Calculated properties

We ran HSE on Rb2NaP (P63/mmc) (+1.5% biaxial strain in the (0001) plane, other dimensions held) (remark: without LO-TO splitting) and found that its highest optical phonon frequency at Γ is 172 cm⁻¹.